Computed values

| Compound | Symmetry | Theory | Energy offset ΔE to the next same-spin valence band [eV] |
|---|---|---|---|
| Na2NiCl5 | P2_1/m, #11 | r²SCAN+U+rVV10 | 0.00 |
| LiBa2UTe5 | Cmc21 | r²SCAN+rVV10 | 0.14 |
| Cs2ZnVS4 | Fddd, #70 | r²SCAN+rVV10 | 0.01 |
| K3In3OsO8 | R-3m, #166 | DFT (r2SCAN) | 0.48 |
| Rb2ScPuS4 | P2/m, #10 | r²SCAN+rVV10 | 0.00 |
| ZnMnTeSe | R3m, #160 | r²SCAN+rVV10 | 0.01 |
| K2Fe2O(AsO4)2 | Pnma, #62 | r²SCAN+U | 0.39 |
| Rb3LiPu2O9 | P-3m1, #164 | DFT (r2SCAN) | 0.00 |